Computed values

Crystal	Space group	System	Method	Remark	Result	experiment
ordered InAs$_{0.4}$Sb$_{0.6}$	No. 160	-0.75% biaxial strain in the (11-20) plane	PET-OMAD-S (machine-learned potential)	without LO-TO splitting	maximum zone-center phonon frequency (no LO-TO splitting) 210 1/cm	-
WV$_{2}$TaC$_{4}$ (tungsten vanadium tantalum carbide)	No. 160	-	HISS	-	electronic DOS in a window of about ±0.2 eV centered on the Fermi energy 0.262 states/eV per atom	-
LaMoN3	Pmc21	-	WC	doubtful: it relaxed to a cell whose proportions differ from the given one's by over 8%	ΔH$_{f}$ -1.2 eV atom⁻¹	-
Mg$_{2}$SiO$_{4}$	No. 164	+3.6% uniaxial strain along [11-20], other dimensions held	HSE06+BSE	-	index of refraction at 589 nm (excitons included) 1.753	unstrained Mg2SiO4 (forsterite): refractive index 1.67 (at 589 nm, single value for birefringent crystal)
Sc2GeSb	R-3m	on the lattice of Sc2SnSb	r2SCAN+rVV10	-	electronic DOS in a window of about ±0.2 eV centered on the Fermi energy 0.537 states/eV per atom; average electron speed at the Fermi level 5.174 10⁵ m/s	-
SrAlPt2Sn	I-4m2	-	DFT (PBEsol)	-	electronic DOS in a window of about ±0.2 eV centered on the Fermi energy 0.470 states/eV per atom; G$_{H}$ 28.67 GPa; VRH Young's modulus 78.58 GPa; C$_{11}$ 129.5 GPa; C$_{12}$ 74.71 GPa; C$_{13}$ 90.97 GPa	-
ordered SnS$_{0.125}$Se$_{0.375}$Te$_{0.5}$	No. 166	on the lattice of Pb8SSe3Te4	HSE12s+SOC	doubtful: the gap is so narrow that the bands may be crossed or inverted	calculated band gap E$_{g}$ 0.0 eV	-
ordered Na$_{0.5}$Cs$_{0.5}$SrCl$_{3}$	No. 146	-	DFT (PBEsol)	-	C$_{33}$ 26.85 GPa; C$_{44}$ 9.30 GPa; Poisson's ratio (Voigt–Reuss–Hill average) 0.344; longitudinal acoustic velocity (polycrystalline average) 3.281 km/s; v$_{t}$ (polycrystal) 1.599 km/s; θ$_{D}$ from the mean sound velocity 168.2 K	-